wurtzite GaN (space group P6₃mc), cobalt atom occupying a gallium lattice site (Co_Ga), charge -1, spin 3/2, about C3v symmetry, nucleus: Ga with 4 N at 1.94 to 1.95 Å, 5.17 Å from the atom with the most spin by DD-PBE0 on HSE06 geometries (remark: the isotropic part lacks core polarization) -> ⁶⁹Ga isotropic hyperfine coupling 0.73 MHz, dipolar hyperfine coupling T(⁶⁹Ga) (A∥ = A_iso + 2T) 0.20 MHz